DFT results

solid C15H30N3O6Sb (SMILES CCN(CC)C(=O)[O][Sb]([O]C(=O)N(CC)CC)[O]C(=O)N(CC)CC), molecular crystal, space group R-3, 2 formula units per primitive cell by PBE0-D4//rev-vdW-DF2 (remark: the same calculation in rev-vdW-DF2 missed its lab check on differences between like compounds) -> heat of sublimation at 298 K 155.6 kJ mol⁻¹
solid Bi(iPr)3, molecular crystal, space group Pc, 2 formula units per primitive cell by r²SCAN+rVV10//rev-vdW-DF2 (remark: the same calculation in rev-vdW-DF2 missed its lab check on differences between like compounds) -> heat of sublimation at 298 K 82.1 kJ mol⁻¹
solid Co(C7H10N2)2(C8H5F3NO)2 (C7H10N2 has SMILES CN(C)c1ccncc1, C8H5F3NO has SMILES [O-]C(=Cc1ccccn1)C(F)(F)F), molecular crystal, space group P-1, 1 formula unit per primitive cell by PBE0-D4//rev-vdW-DF2 (remark: the same calculation in rev-vdW-DF2 missed its lab check on differences between like compounds; a free molecule has an imaginary mode) -> heat of sublimation at 298 K 202.4 kJ mol⁻¹
solid Ru(C11H17)(C7H5F6) (C11H17 has SMILES CCc1c(C)c(C)[c-](C)c1C, C7H5F6 has SMILES C=C(C=C([CH2-])C(F)(F)F)C(F)(F)F), molecular crystal, space group P21, 2 formula units per primitive cell by r²SCAN+rVV10//rev-vdW-DF2 (remark: the same calculation in rev-vdW-DF2 missed its lab check on differences between like compounds) -> heat of sublimation at 298 K 120.2 kJ mol⁻¹
solid Mo(C4H7)(C5H5)(CO)2 (C4H7 has SMILES C=C([CH2-])C), molecular crystal, space group P21/c, 4 formula units per primitive cell, hypothetical packing copied from the Cr analogue by rev-vdW-DF2 (remark: this method missed its lab check on differences between like compounds; this functional's sublimation energies depend on the pseudopotentials) -> heat of sublimation at 298 K 95.4 kJ mol⁻¹